DFT results

crystal	space group	system	theory	remark	isotropic component of the ⁹¹Zr hyperfine tensor [MHz]
monoclinic ZrO2	P21/c	Ge on Zr's site next to Sc on Zr's site, charge 0, spin 1/2, about C1 symmetry, nucleus: Zr with 7 O at 2.04 to 2.29 Å, 6.73 Å from the atom with the most spin	DD-PBE0 on HSE06 geometries	a lower, rearranged state exists; the isotropic part is numerically unsure by about 3 MHz; the isotropic part lacks core polarization	-1.16